Calculated properties

crystal  space group  system  method  result
BaIn2Ga2(100)  I4/mmm  t_film = 9.5 Å  DFT (r2SCAN)  mean distance to the nearest neighbour 2.884 Å; distance between the film's outermost nuclei 7.602 Å; shortest distance between two atoms 2.564 Å
V4Rh5  -  (100)-oriented slab, around 8 Å thick, {110} surface in the parent cubic setting, substitutional Ir on the outermost Rh sites  hybrid DFT (HSE06)  work function 4.54 eV